Computed values

According to DFT (PBEsol), the band of the antisymmetric stretch of H bonded to Mo and Si (mixed with the symmetric stretch of H bonded to Mo and Si; 2 modes per cell) at the reacting site after the step SiH4 → SiH3* + H* on bare Mo(110) surface (1.1 nm² cell) (remark: not checked against measurements; the product may have lower forms) has an IR band intensity per simulation cell (electric field along the surface normal) of 1.3 km/mol. At the PBEsol (partly with r²SCAN force constants) + T-matrix and Boltzmann transport level, In-site Re in rhombohedral Ga1 In1 O4 Zn1 in R3m (ordered model, charge +1, 3 unpaired electrons, no free-carrier scattering, 1e20 defects/cm³) (remark: the same calculation in r2SCAN missed its lab check on dopants that give free carriers; the defect's scattering is probably a little low; leaves out scattering by the defect's spin or reorientation; the real, disordered material conducts heat much less well) shows an average defect scattering rate of 0.5 THz phonons from the force-constant difference alone of 0.0043 ns⁻¹, an average defect scattering rate of 1 THz phonons from the force-constant difference alone of 0.067 ns⁻¹, an average defect scattering rate of 1.5 THz phonons from the force-constant difference alone of 0.41 ns⁻¹, an average defect scattering rate of 2 THz phonons from the force-constant difference alone of 2.4 ns⁻¹, an average defect scattering rate of 3 THz phonons from the force-constant difference alone of 26 ns⁻¹ and an average defect scattering rate of 4 THz phonons from the force-constant difference alone of 32 ns⁻¹. At the r²SCAN+rVV10 level, perovskite BaZrO3 with 1 Sc for Zr and 1 interstitial H in 8 formula units (lowest arrangement found, stress-free, space group Pm) (remark: not checked against measurements) shows an avg. bond distance for Ba of 2.947 Å, a minimum bond length around Ba of 2.797 Å, a Ba effective coordination number of 11.5, a greatest distance of any Ba atom from its ideal site of 0.10 Å, an avg. bond distance for Zr of 2.100 Å and a minimum bond length around Zr of 1.995 Å. According to RPBE//rev-vdW-DF2, the dissociation of adsorbed Al(CH3)3 into adsorbed Al(CH3)2 and adsorbed CH3 on Rh(111) bearing 1.3 acetylacetonate ligands per nm² (1.57 nm² cell, acac: acetylacetonate) (remark: the top lies below the separated reactants or products) has a barrier height from the adsorbed reactant to the transition state of -0.12 eV and a transition-state energy referenced to the vapour-phase reactant of -0.72 eV. At the rev-vdW-DF2 level, SiH3Cl on Co/Si-terminated CoSi(100) with preadsorbed Cp (1.9 nm⁻²) (1.56 nm² cell) (remark: it may split as it lands) shows a shortest Si-Co distance (adsorbate Si, surface Co) of 2.22 Å, a shortest H-Co distance (adsorbate H, surface Co) of 1.54 Å, a shortest Cl-Co distance (adsorbate Cl, surface Co) of 2.37 Å, a d_max(Si-H) within the adsorbate of 1.84 Å and a Si–Cl bond length in the adsorbate of 2.31 Å. At the DD-RSH-CAM level, an interstitial B atom in tetragonal Al2 As1 Sb1 in P-4m2 (an ordered alloy) (remark: a lower state may be missing; spin-orbit coupling matters here, and is left out; this method missed its lab check) shows a (+1/0) CTL above the VBM of 0.65 eV, a (+1/0) CTL below the CBM of 0.78 eV, a (0/-1) CTL above the VBM of 1.11 eV and a (0/-1) CTL below the CBM of 0.31 eV. According to r²SCAN+rVV10, K-doped monoclinic HfO2 (P21/c) with K on 6.25% of cation sites and charge-compensating vacancies on 4.69% of O sites (stress-free, one quasi-random Hf30K2O61 cell) (remark: not checked against measurements) has an average high-frequency dielectric constant ε∞ of 4.43. According to hybrid DFT (HSE06), a pair made of a N vacancy defect and Ga-site Zn in Ga1 N1 (in its lowest form at each charge) (remark: not checked against measurements) has a relaxation volume ΔV_rel of the 0 charge state of -1.1 Å^3, a strain derivative of the formation energy in charge state 0 under tensile biaxial strain in the (001) plane of 32 meV/% and a strain derivative of the defect formation energy under uniaxial tension along [100], charge state 0 of 11 meV/%.